Computed values

* freestanding ZrO2 membrane with (001) faces and 6 cation layers, derived from the polar oIII polymorph (Pca2_1), polar axis c, in-plane lattice relaxed, with areas as cut, with 1 × (OH⁻ added on the positive face and H⁺ added on the negative face) per 27 Å² cell: one-shot HSE06 on r2SCAN+rVV10 orbitals and geometries (remark: this method missed its lab check; sensitive to the arrangement of H; the k-mesh can miss a band edge) ionisation energy (from the bulk band edge, polarization's positive face) 7.46 eV, ionisation energy (from the bulk band edge, polarization's negative face) 7.45 eV
* freestanding anatase-phase (I41/amd) TiO2 nanosheet with (110) faces and 18 cation layers, unpassivated: HSE06 on r2SCAN+rVV10 geometries (remark: not checked against measurements; the k-mesh can miss a band edge) ionisation energy (mean of both faces) 7.99 eV, electron affinity (mean of both faces) 4.24 eV, computed band gap (counting any surface states) 3.7 eV
* freestanding Hf0.5Zr0.5O2 membrane with (111) faces and 2 cation layers, derived from the polar oIII polymorph (Pca2_1), P along c, Hf and Zr ordered on alternate planes, F substituted for 4 O per 45 Å² on each face, 2 F per O removed: r2SCAN+rVV10 (remark: the same calculation in HSE06 missed its lab check; it may have no barrier to the lower form; only metastable; the k-mesh can miss a band edge) ionisation energy (from the bulk band edge, polarization's positive face) 9.73 eV, ionisation energy (from the bulk band edge, polarization's negative face) 10.16 eV
* substrate-free HfO2 film 5 cation layers thick, cut parallel to the (010) plane of the antipolar Pbca crystal, indexed with a = 10.0 Å, b = 5.2 Å, c = 5.0 Å, no adsorbates: r2SCAN+rVV10 (remark: the same calculation in HSE06 missed its lab check; the k-mesh can miss a band edge) ionisation energy (from the bulk band edge, mean of both faces) 9.29 eV